Computed values

Co₃Si (space group #140), Ga substituting for Si, 1 in 8
functional: r²SCAN
density of states within about 0.4 eV of the Fermi energy: 0.906 states/eV per atom
spin polarisation near the Fermi level: -57.91 %
total spin magnetic moment of the cell: 29.28 μB
max. atomic spin moment m_s: 1.548 μB

Nb₅Ir₇ (space group #25)
functional: r²SCAN
lattice parameter a: 2.828 Å
b-axis lattice constant: 13.69 Å
lattice constant c: 4.827 Å

Rh₂InP (space group #59)
functional: r2SCAN+SOC
density of states within about 0.4 eV of the Fermi energy: 0.315 states/eV per atom

Pd₆Sn₂Te (space group #189), Fe substituting for Pd (13-fold site), 1 in 18
functional: MACE-MPA-0 (machine-learned potential)
substitution energy: 1.46 eV

CaZnIn4, (110) film, about 13 Å thick (on the ordered crystal's own axes)
functional: HSE
density of states within about 0.2 eV of the Fermi energy: 0.331 states/eV per atom

GeSi₅ (space group #186), neutral Si monovacancy (site 4 of 5), 48-atom cell
functional: GGA-PBEsol
remark: doubtful: the cell, or its vacuum, may be too small for this result
computed largest eigenvalue gap in the neighborhood of the Fermi level: 0.214 eV
computed E_LUMO − E_HOMO: 0.214 eV

In₂Si₂O₇ (space group #12), Zn substituting for In, 1 in 6
functional: GGA-PBEsol
substitution energy: 2.78 eV

TaFeCo₄ (space group #216)
functional: GGA-PBEsol
lattice parameter a: 6.523 Å